Computed values

With DFT (r2SCAN), we obtain for a (0001) slab of BaBeGeO4 in P6_3 (remark: may be polar) a surface energy of 1.08 J/m².

With DFT (r2SCAN), we obtain for Pt2AlGe in Pmc2_1 a bulk modulus of 167 GPa.

Calculations on Mg24Pt16Zn9 in R3m with DFT (r2SCAN) yield a volume of 17.1 Å³ per atom.

Calculations on CsAl3Sb2Te2 in P4_2/mmc with r2SCAN+rVV10 yield a formation energy of -0.58 eV per atom.